Computed values

orthorhombic Ag$_{2}$CuAu$_{9}$ in Cmmm
functional: r2SCAN
compression modulus: 143 GPa

(010)-oriented monoclinic Ba$_{4}$SbBr$_{5}$ surface in C2/m, 9.8 Å film
functional: PBEsol
ionization potential: 4.0 eV